First-principles data

With GGA-PBEsol, we obtain for ordered Ge0.25Si0.75O2 (space group #5) (at 4 gigapascals) a maximum first-shell bond length around silicon of 1.629 angstrom and a dilatation ΔV/V of -16.48 %. Calculations on MnP-type nickel monosilicide (space group #62) with GGA-PBEsol yield a maximum first-shell bond length around silicon of 2.658 angstrom. Calculations on silicon diselenide (space group #72) with PBE+D3(BJ) yield a maximum first-shell bond length around silicon of 2.297 angstrom. Calculations on FeB-type titanium monosilicide (space group #62) (uniaxial strain ε = +1.5% along [001]) with GGA-PBE yield a maximum first-shell bond length around silicon of 2.781 angstrom and an average Poisson strain of -0.316 %. Calculations on ordered Sn0.5Ge0.25Si0.25O2 (space group #47) ((100) in-plane biaxial strain of +2%) with r²SCAN yield a maximum first-shell bond length around silicon of 1.997 angstrom and a strain along the (100) plane normal of -1.286 %. Calculations on SrSi6N8 (space group Imm2) (-1.5% uniaxial strain along [001]) with r²SCAN yield a maximum first-shell bond length around silicon of 1.759 angstrom and an average Poisson strain of 0.273 %. With GGA-PBEsol, we obtain for ordered PdGe0.5Si0.5 (space group #31) a maximum first-shell bond length around silicon of 2.859 angstrom. Calculations on ordered Sn0.2Si0.3Ge0.5 (space group #8) ((100) in-plane biaxial strain of -1.2%) with GGA-PBEsol yield a maximum first-shell bond length around silicon of 2.592 angstrom and a strain along the (100) plane normal of 0.719 %. Calculations on ordered W0.5Mo0.5Si2 (space group #3) ((001) in-plane biaxial strain of -1.5%) with GGA-PBEsol yield a maximum first-shell bond length around silicon of 2.638 angstrom and a strain along the (001) plane normal of 0.974 %. Calculations on orthorhombic tridymite (silica) (space group #20) (uniaxial strain ε = +3% along [010]) with GGA-PBEsol yield a maximum first-shell bond length around silicon of 1.621 angstrom and an average Poisson strain of -0.411 %. With r²SCAN, we obtain for Ti5V3Si8 (space group #65) (uniaxial strain ε = +2% along [001]) a maximum first-shell bond length around silicon of 2.854 angstrom. Calculations on GeSi5 (space group C2/m) (-1% uniaxial strain along [010]) with GGA-PBEsol yield a maximum first-shell bond length around silicon of 2.407 angstrom and an average Poisson strain of 0.215 %. With GGA-PBEsol, we obtain for ordered Hf0.5Ti0.5Si (space group #65) a maximum first-shell bond length around silicon of 2.966 angstrom. With GGA-PBEsol, we obtain for ordered Ge0.5Sn0.5Si2N4 (space group #1) (uniaxial strain ε = +2.4% along [100]) a maximum first-shell bond length around silicon of 1.831 angstrom and an average Poisson strain of -0.498 %. Calculations on MoCr2Si6 (space group C222) (-2.4% biaxial strain in the (001) plane) with GGA-PBE yield a maximum first-shell bond length around silicon of 2.579 angstrom and a strain along the (001) plane normal of 1.374 %. Calculations on orthorhombic distrontium silicide ((010) in-plane biaxial strain of -1.5%) with GGA-PBE yield a maximum first-shell bond length around silicon of 3.832 angstrom and a strain along the (010) plane normal of 1.111 %. Calculations on ordered Ge0.5Si2.5N4 (space group #6) ((001) in-plane biaxial strain of -3%) with GGA-PBEsol yield a maximum first-shell bond length around silicon of 1.754 angstrom and a strain along the (001) plane normal of 2.221 %. With LDA, we obtain for ordered Hf0.25Ti0.75Si (space group #31) a maximum first-shell bond length around silicon of 2.872 angstrom. With GGA-PBE, we obtain for Co4Ni4Si3Ge (space group Pm) (-2% uniaxial strain along [010]) a maximum first-shell bond length around silicon of 2.815 angstrom and an average Poisson strain of 0.793 %. With r²SCAN, we obtain for Si5C3 (space group #6) (uniaxial strain ε = +1% along [100]) a maximum first-shell bond length around silicon of 2.065 angstrom and an average Poisson strain of -0.172 %. Calculations on ordered Sn0.5Si0.5 (space group #51) ((010) in-plane biaxial strain of -1%) with GGA-PBEsol yield a maximum first-shell bond length around silicon of 2.579 angstrom and a strain along the (010) plane normal of 1.055 %. Calculations on Pt2PdNiSi4 (space group #6) ((100) in-plane biaxial strain of -2%) with GGA-PBEsol yield a maximum first-shell bond length around silicon of 2.697 angstrom and a strain along the (100) plane normal of 2.212 %. Calculations on GeSi2O6 (space group #5) ((100) in-plane biaxial strain of -2.25%) with GGA-PBE yield a maximum first-shell bond length around silicon of 1.646 angstrom and a strain along the (100) plane normal of 1.459 %. Calculations on GeSi11 (space group #8) ((001) in-plane biaxial strain of -0.8%) with r²SCAN yield a maximum first-shell bond length around silicon of 2.395 angstrom and a strain along the (001) plane normal of 0.484 %. Calculations on protoenstatite (magnesium metasilicate) ((001) in-plane biaxial strain of -2.4%) with LDA yield a maximum first-shell bond length around silicon of 1.668 angstrom and a strain along the (001) plane normal of 1.555 %. Calculations on ordered Sn0.5625Si0.4375 (space group #8) ((001) in-plane biaxial strain of +2.4%) with GGA-PBEsol yield a maximum first-shell bond length around silicon of 2.671 angstrom and a strain along the (001) plane normal of -2.293 %. Calculations on FeNiSi2 (space group #31) ((001) in-plane biaxial strain of -1.5%) with GGA-PBEsol yield a maximum first-shell bond length around silicon of 2.545 angstrom and a strain along the (001) plane normal of 1.274 %. With GGA-PBEsol, we obtain for zirconium disilicide (space group #63) ((001) in-plane biaxial strain of -1%) a maximum first-shell bond length around silicon of 2.922 angstrom and a strain along the (001) plane normal of 0.581 %. Calculations on ordered Ge1.5Si1.5N4 (space group #6) (uniaxial strain ε = +1% along [100]) with GGA-PBE yield a maximum first-shell bond length around silicon of 1.796 angstrom and an average Poisson strain of -0.274 %. Calculations on Ni6GeSi5 (space group #25) ((001) in-plane biaxial strain of -3.6%) with GGA-PBEsol yield a maximum first-shell bond length around silicon of 2.679 angstrom and a strain along the (001) plane normal of 2.915 %. With GGA-PBEsol, we obtain for disilicon dinitride oxide (space group #36) ((010) in-plane biaxial strain of -2%) a maximum first-shell bond length around silicon of 1.727 angstrom and a strain along the (010) plane normal of 0.846 %. Calculations on Ge3Si2C (space group #44) (at 5 gigapascals) with GGA-PBEsol yield a maximum first-shell bond length around silicon of 2.299 angstrom and a dilatation ΔV/V of -4.449 %.